Ti3Ir2Ge3 (P-62m) | LDA | density of states within about 0.2 eV of the Fermi level 0.744 states/eV per atom
2H-CuYO$_2$ (P6$_3$/mmc, No. 194), point defect Si$_\text{Cu}$, with 25% silicon | r²SCAN | lattice constant a 3.593 Å | lattice constant c 10.89 Å | mean distance from the doped site to its 2 nearest neighbours 1.713 Å | change in volume per atom -0.331 %
Al$_2$GaInN$_4$ (I-42m, No. 121) | vdW-DF3-opt2 | calculated widest gap near the Fermi level 1.793 eV | calculated gap between filled and empty levels 1.793 eV
Ir$_3$Fe (P4/mmm, No. 123), point defect W$_\text{Fe}$, site fraction 1/8 | PBEsol | substitution energy -1.28 eV
Ta$_2$MgSe$_4$ (Pnnm, No. 58) | PET-MAD-S 1.6+D3(BJ) (machine-learned potential) | volume 20.2 Å³ per atom
InPdZr$_6$ (100) surface (I4/mmm, No. 139), 4.4 Å thick layer | PBEsol | density of states within about 0.2 eV of the Fermi level 1.212 states/eV per atom
Tl$_2$PdNaF$_6$ (I4/mmm, No. 139), point defect F$_\text{i}$ (q = 0), pure-element reservoirs, 30-atom supercell | r2SCAN+SOC (remark: doubtful: it includes the strain energy of another functional's geometry) | formation energy -1.32 eV
Cu$_2$Pd$_7$Ni (Amm2, No. 38) | HSE06 | net magnetic moment 0.32 μB per atom
dinickel silicide, film with its surfaces parallel to the (100) planes, about 8 Å thick, with cobalt in place of the outermost nickel | PBEsol | density of states within about 0.2 eV of the Fermi level 0.555 states/eV per atom | spin polarisation near the Fermi level -30.37 % | largest spin moment on one atom 0.719 μB
HoRh2B2C (I4/mmm) | r²SCAN (remark: not the ground state) | net magnetic moment 0.67 μB per atom
InGa3N2As2 (Cm) | r²SCAN | lattice constant a 13.97 Å | lattice constant b 3.619 Å | lattice constant c 6.351 Å | density 5.822 g/cm³ | mean distance to the nearest neighbour 2.153 Å | β of the conventional cell 116.9 °
Al$_8$Rh$_2$Fe (Immm, No. 71) | PBEsol (remark: not the ground state) | longitudinal speed of sound in a polycrystal 6.902 km/s | transverse speed of sound in a polycrystal 3.864 km/s | elastic Debye temperature 526.1 K